Computed values

formula & case & method & remark & result \\
\hline
bcc Mo Σ5 (310)[001] symmetrical tilt grain boundary with Nb impurity & substitutional at the most open Mo site, one solute per 0.78 nm² & r²SCAN & this method missed its lab check & E$_{seg}$ vs. substitutional solute in bulk Mo (E$_{seg}$ < 0: segregation favored) -0.09 eV \\
Cl segregant at the N-terminated Mo(110)/WC-type TaN(0001) coincidence interface & one solute atom per 1.05 nm², with TaN strained 1.4% and -0.7% to fit a 15:14 surface-cell match at 0.4° rotation & RPBE & not checked against measurements; an idealized interface, with no sites tried inside the TaN & E$_{seg}$ at the most favorable segregation site, relative to a substitutional site in bulk Mo (negative if bound) -1.33 eV \\